| crystal | space group | system | functional | remark | result |
|---|---|---|---|---|---|
| ordered In0.5Ga0.5Se | P-6m2 | Br_Se (site 2 of 4), sublattice concentration 1/24 | r²SCAN+D3(BJ) | doubtful | unit-cell edge length c 32.89 Å |
| AsCu3S4 | I-42m | Te_Cu (site 1 of 2), sublattice concentration 1/12 | r²SCAN | - | unit-cell edge length c 10.91 Å; average distance from the dopant site to its 4 nearest neighbors 2.595 Å; relative variation of the volume per atom 4.144 % |
| MgCdZn3Te5 | Imm2 | Br substituting for Te (site 4 of 5), 10% Br | r²SCAN | doubtful | unit-cell edge length c 31.34 Å |
| O4PuSr | R-3m | Ta_Pu, 14.3% Ta doping | PBEsol | - | unit-cell edge length c 18.07 Å; average distance from the dopant site to its 2 nearest neighbors 1.939 Å; relative variation of the volume per atom 0.792 % |
| YAuBi2 | P4/mmm | In substituting for Bi, 1 in 16 | r²SCAN | doubtful: the cells may differ in a second way, such as a distortion that only some of them made, so their differences needn't come from the stated change | unit-cell edge length c 4.347 Å; relative variation of the volume per atom 0.004 % |
| anti-ThCr2Si2-type BiLa2O2 | - | B_O, sublattice concentration 1/10 | r²SCAN | - | unit-cell edge length c 13.57 Å; relative variation of the volume per atom -0.103 % |
| Ni3RhSb4Sr2 | C222 | Cu_Ni (4-fold site), sublattice concentration 1/9 | r²SCAN | - | unit-cell edge length c 10.22 Å; average distance from the dopant site to its 4 nearest neighbors 2.681 Å; relative variation of the volume per atom 0.510 % |
| HgGe2S2 | R-3m | P substituting for S, 1 in 14 | r²SCAN | doubtful: two programs disagree under PBEsol | unit-cell edge length c 32.32 Å |